Simulation summary

We ran GGA-PBE on an ultrathin sheet of copper tungsten sulfide and found that its conduction band minimum below the vacuum level is 3.90 eV.
When a sheet of Sn3MgO4 is calculated with HSE (remark: doubtful), the conduction band minimum below the vacuum level is 1.79 eV.
When an ultrathin sheet of WSSe (ε_biax = +1.5% in plane) is calculated with WC (remark: doubtful), the conduction band minimum below the vacuum level is 4.30 eV.
We ran GGA-PBE on an ultrathin sheet of hafnium trisulfide (ε_biax = +2.4% in plane) and found that its conduction band minimum below the vacuum level is 4.87 eV.
When a sheet of SnS is calculated with HSE (remark: doubtful: the k-points may have missed a band edge, or a crossing of bands), the conduction band minimum below the vacuum level is 2.82 eV.
When an ultrathin sheet of MoSeTe is calculated with rVV10, the conduction band minimum below the vacuum level is 3.99 eV.
When an ultrathin sheet of tungsten diselenide (lattice parameters set to WS2 values) is calculated with GGA-PBEsol, the conduction band minimum below the vacuum level is 3.59 eV.
We ran PBE+D3(BJ) on an ultrathin sheet of antimony telluride (ε_biax = -1% in plane) and found that its conduction band minimum below the vacuum level is 3.95 eV.
We ran GGA-PBE on an ultrathin sheet of GeBi2Te4 (ε_biax = -0.5% in plane) (remark: doubtful) and found that its conduction band minimum below the vacuum level is 4.23 eV.
We ran RPBE on a sheet of BiSbSe2Te and found that its conduction band minimum below the vacuum level is 4.30 eV.
We ran LDA on an ultrathin sheet of Pb2Si4As3P3 (remark: doubtful) and found that its conduction band minimum below the vacuum level is 4.49 eV.
When an ultrathin sheet of BaSb2Te4 (lattice parameters set to PbSb2Te4 values) is calculated with vdW-DF, the conduction band minimum below the vacuum level is 4.48 eV.